DFT results

When alpha-Ge3N4 is calculated with HSE06@PBE, the calculated energy gap is 3.68 eV. We ran DFT-PBE on Zn3CdO4 (space group Amm2, No. 38) and found that its volume is 13.5 Å^3/atom. When Al3Ni2Pt (space group Fmm2, No. 42) is calculated with EAM (force field), the volume is 14.5 Å^3/atom. When Mg5S4Se (space group R3m, No. 160) is calculated with DFT-PBE, the calculated energy gap is 2.63 eV. When NiCs2F6 (space group Fm-3m, No. 225) is calculated with DFT-HSE06, the calculated direct band gap is 4.316 eV. When AgRbCsSbCl6 (space group F-43m, No. 216) is calculated with DFT-r2SCAN, the hole effective mass (harmonic mean over directions) is 0.396 m_e. When Nb2CN (space group Imma, No. 74) (-1% uniaxial strain along [100]) is calculated with PET-OMat-S (machine-learned potential), the E_strain is 1.917 meV per atom and the uniaxial stress (tension positive) is -5.593 GPa. We ran DFT-PBEsol on La2PbS4 (space group I-42d) (-0.8% biaxial strain in the (110) plane) and found that its E_strain is 1.128 meV per atom and its mean in-plane normal stress in the tension-positive convention is -0.937 GPa.